Computed values

an O vacancy near the interface of amorphous SiO2 on amorphous InGaZnO4, 0.1 Å into the amorphous SiO2 from interface 2, at a site bonded to 2 In + 1 Si; HSE06 (remark: one site in one model; a nearby site is lower; a lower state of another sort isn't counted; this method missed its lab check); transition level above valence band of amorphous InGaZnO4 (+2/0) 1.96 eV; transition level below conduction band of amorphous InGaZnO4 (+2/0) 0.67 eV; transition level above valence band of amorphous SiO2 (+2/0) 3.11 eV; transition level below conduction band of amorphous SiO2 (+2/0) 4.36 eV
O_i near the a-Al2O3/a-InGaZnO4 interface, z = 1.5 Å into a-InGaZnO4 (z = 0 at interface 1), nearest bonded atoms 1 O at q = +2, 1 Al and 1 Ga at q = -2; TASK (remark: one site in one model; the glass itself may hold the carrier; includes a wider rearrangement of the stack; not converged with the cell's size; the same calculation in HSE06 missed its lab check); transition level above valence band of amorphous InGaZnO4 (+2/+1) 0.19 eV